At the r2SCAN level, tetragonal BiIn12Sn3 (P4/mmm) shows an Im ε_inter at ħω = 0.5 eV of 148, an Im ε_inter at ħω = 0.75 eV of 75, an Im ε_inter at ħω = 1 eV of 57, an Im ε_inter at ħω = 1.25 eV of 45, an Im ε_inter at ħω = 1.5 eV of 34 and an Im ε_inter at ħω = 2 eV of 22. According to r2SCAN, tetragonal Al4PdSi3Sr2 (P-4m2) has an Im ε_inter at ħω = 0.5 eV of 80, an Im ε_inter at ħω = 0.75 eV of 32, an Im ε_inter at ħω = 1 eV of 28, an Im ε_inter at ħω = 1.25 eV of 27, an Im ε_inter at ħω = 1.5 eV of 25 and an Im ε_inter at ħω = 2 eV of 18. At the r2SCAN level, orthorhombic MnTiV (Imma) shows an Im ε_inter at ħω = 3 eV of 20 and an Im ε_inter at ħω = 5 eV of 9.2. According to r2SCAN, SrAu6Ge2 (P4/mmm) has an Im ε_inter at ħω = 3 eV of 12 and an Im ε_inter at ħω = 5 eV of 5.0. At the r2SCAN level, cubic InPdRuZr (F-43m) shows an Im ε_inter at ħω = 0.5 eV of 42, an Im ε_inter at ħω = 0.75 eV of 37, an Im ε_inter at ħω = 1 eV of 14, an Im ε_inter at ħω = 1.25 eV of 20, an Im ε_inter at ħω = 1.5 eV of 19 and an Im ε_inter at ħω = 2 eV of 15. According to r2SCAN, hexagonal Ag3PdSc10 (P63/mmc) has an Im ε_inter at ħω = 3 eV of 9.7 and an Im ε_inter at ħω = 5 eV of 5.5. At the r2SCAN level, tetragonal CrMo3W4 (P4/mmm) shows an Im ε_inter at ħω = 0.5 eV of 107, an Im ε_inter at ħω = 0.75 eV of 80, an Im ε_inter at ħω = 1 eV of 44, an Im ε_inter at ħω = 1.25 eV of 33, an Im ε_inter at ħω = 1.5 eV of 29 and an Im ε_inter at ħω = 2 eV of 23. According to r2SCAN, monoclinic MnRhS4 (P21/c) has an Im ε_inter at ħω = 3 eV of 17 and an Im ε_inter at ħω = 5 eV of 11. According to r2SCAN, La2Rh4PtSn3 (P-4m2) has an Im ε_inter at ħω = 3 eV of 11 and an Im ε_inter at ħω = 5 eV of 7.0. According to r2SCAN, hexagonal CuNbPd (P-6m2) has an Im ε_inter at ħω = 0.5 eV of 41, an Im ε_inter at ħω = 0.75 eV of 27, an Im ε_inter at ħω = 1 eV of 25, an Im ε_inter at ħω = 1.25 eV of 26, an Im ε_inter at ħω = 1.5 eV of 31 and an Im ε_inter at ħω = 2 eV of 21. At the r2SCAN level, B2 MgRh shows an Im ε_inter at ħω = 3 eV of 8.5 and an Im ε_inter at ħω = 5 eV of 6.0. According to r2SCAN, SrCuP2 (Cmcm) has an Im ε_inter at ħω = 0.5 eV of 27, an Im ε_inter at ħω = 0.75 eV of 16, an Im ε_inter at ħω = 1 eV of 10, an Im ε_inter at ħω = 1.25 eV of 5.1, an Im ε_inter at ħω = 1.5 eV of 5.2 and an Im ε_inter at ħω = 2 eV of 5.2. At the r2SCAN level, hexagonal InMg2Ni3 (P63/mmc) shows an Im ε_inter at ħω = 0.5 eV of 67, an Im ε_inter at ħω = 0.75 eV of 53, an Im ε_inter at ħω = 1 eV of 41, an Im ε_inter at ħω = 1.25 eV of 29, an Im ε_inter at ħω = 1.5 eV of 26 and an Im ε_inter at ħω = 2 eV of 13. At the r2SCAN level, orthorhombic AgCu2La (Cmcm) shows an Im ε_inter at ħω = 0.5 eV of 103, an Im ε_inter at ħω = 0.75 eV of 60, an Im ε_inter at ħω = 1 eV of 43, an Im ε_inter at ħω = 1.25 eV of 29, an Im ε_inter at ħω = 1.5 eV of 18 and an Im ε_inter at ħω = 2 eV of 9.9. At the r2SCAN level, orthorhombic Al3Hf2Sc3 (Immm) shows an Im ε_inter at ħω = 0.5 eV of 23, an Im ε_inter at ħω = 0.75 eV of 27, an Im ε_inter at ħω = 1 eV of 34, an Im ε_inter at ħω = 1.25 eV of 30, an Im ε_inter at ħω = 1.5 eV of 31 and an Im ε_inter at ħω = 2 eV of 26. According to r2SCAN, CsCd2F6 (P-31m) has an Im ε_inter at ħω = 3 eV of 0.01 and an Im ε_inter at ħω = 5 eV of 0.04.